Simulation summary

WC gives AuTlI2 (space group C2/m) a mean electron effective mass of 0.50 electron masses.

HSE06 gives InAlN2 (space group Pmc21) (-2.4% biaxial strain in the (010) plane) a calculated band gap of 2.6 eV. As measured, Al0.5In0.5N (alloy, wurtzite, P63mc) has an optical gap of 2.56 eV (film, sputtered on sapphire, degenerate n-type 10^20-10^21 cm-3, Burstein-Moss shifted).

HSE06 predicts that Al2Ti6C (space group P4/mmm) has a density of states within about 0.2 eV of the Fermi level of 0.620 states/eV per atom, a shear modulus (Hill average) of 92.65 GPa, a Young's modulus (Hill average) of 228.9 GPa, an elastic constant C11 of 270.4 GPa, an elastic constant C12 of 85.09 GPa and an elastic constant C13 of 94.56 GPa.

GGA-PBEsol predicts that Hf3PbC (space group Cmcm) (remark: without LO-TO splitting) has a highest zone-center phonon frequency of 608 cm⁻¹.

r2SCAN+rVV10 gives NbTiPb2O6 (space group P4/mmm) a volume of 13 Å³ per atom.

r²SCAN gives InGa5P6 (space group R3) a hole mass (harmonic mean over directions) of 0.274 m_e.

LDA gives SnPbSSe (space group R3m) (remark: without LO-TO splitting) a highest zone-center phonon frequency of 229 cm⁻¹.

HSE06 predicts that Y3Co2Ga (space group P4/mmm) (-2.25% biaxial strain in the (001) plane, other dimensions held) has a calculated band gap of 0.0 eV.

WC predicts that Ag8Pd (space group I4/mmm) has a density of states within about 0.2 eV of the Fermi level of 0.259 states/eV per atom.

r2SCANh gives SrCa5Ge2O2 (space group I4/mmm) a calculated band gap of 0.5 eV.

r2SCAN+SOC predicts that TiTaW2 (space group Pmmm) has a volume of 16 Å³ per atom.

PET-OMat-S (machine-learned potential) gives Al5GaN3As3 (space group P3m1) (remark: without LO-TO splitting) a highest zone-center phonon frequency of 695 cm⁻¹.

HSE06 gives CuBTeSe (space group Cc) (remark: without LO-TO splitting) a highest zone-center phonon frequency of 579 cm⁻¹.

HSE06 predicts that BaSrMg4In2Ga2 (space group Amm2) has a lowest optical phonon at the zone centre (negative if imaginary) of 63.79 cm⁻¹.

HSE06 predicts that Pb4SSe2Te (space group R3m) (at 6 GPa) has a calculated band gap of 0.5 eV.

HSE06 predicts that Mg4KSb3 (space group R-3m) (+3% (0001) biaxial strain) has a calculated smallest direct gap of 1.066 eV, an energy relative to the unstrained cell of 13.88 meV/atom and a mean in-plane stress, positive in tension of 2.297 GPa.

HSE12s+SOC gives ordered NbSe0.75S0.25 (space group P-6m2) (at 5 GPa) (remark: doubtful: the average over energy may be far from the value at the Fermi level itself, and can even change the other way) a density of states within about 0.2 eV of the Fermi level of 0.409 states/eV per atom.

r²SCAN gives Sr4O3F2 (space group C2/m) a mean distance from the Sr site to its 6 nearest neighbours of 2.530 Å.

GGA-PBEsol predicts that PtPdMg2Sr2Si4 (space group C222) (+0.75% (100) biaxial strain) has a density of states within about 0.2 eV of the Fermi level of 0.323 states/eV per atom, an energy relative to the unstrained cell of 1.115 meV/atom and a mean in-plane stress, positive in tension of 1.312 GPa.

GGA-PBEsol predicts that SnZn2GeAs4 (space group I-4) has a lowest optical phonon at the zone centre (negative if imaginary) of 62.28 cm⁻¹, a mean lattice thermal conductivity at 300 K of 14.27 W/(m K), a lattice thermal conductivity across the c axis at 300 K of 14.13 W/(m K), a lattice thermal conductivity along the c axis at 300 K of 14.53 W/(m K) and a mean lattice thermal conductivity at 300 K with a single isotope of each element of 14.60 W/(m K).

PET-OMat-S (machine-learned potential) gives AgAs (space group P-3m1) a formation energy of 0.2 eV per atom.

PET-OMAD-S (machine-learned potential) predicts that Zr4PdAu (space group I422) has an elastic constant C11 of 142.3 GPa, an elastic constant C12 of 122.1 GPa, an elastic constant C13 of 90.16 GPa, an elastic constant C33 of 187.2 GPa and an elastic constant C44 of 31.38 GPa.

HSE06 gives Rh2Ba2Si (space group R-3m) (in the Ba2Rh2Ga lattice) a calculated band gap of 0.0 eV.

rVV10 predicts that P2Te2S (space group R-3m) has a mean electron effective mass of 0.09 electron masses.